DFT results

According to RPBE//rev-vdW-DF2, MoO2Cl2* + H* → MoO2Cl* + HCl* on Mo(321) predosed to 10.8 H per nm² (lateral cell area: 1.11 nm²) (remark: a pose with a barely broken bond is lower; an adsorbed state may be short-lived; it may split as it lands; the layer rearranges into a higher form than its reference, and a lower one may exist; only an estimate, as no saddle converged) has an activation energy relative to the separately adsorbed reactants of 1.74 eV.

At the r2SCAN+rVV10//rev-vdW-DF2 level, the reaction Ru(dmpd)2* + O* → Ru(CH3C(CH)CHC(CH2)CH3)(dmpd)* + OH* on Ru(10-15) (dmpd: 2,4-dimethylpentadienyl) (remark: the same calculation in rev-vdW-DF2 missed its lab check; a much lower path may exist) shows an activation energy relative to the separately adsorbed reactants of 1.60 eV.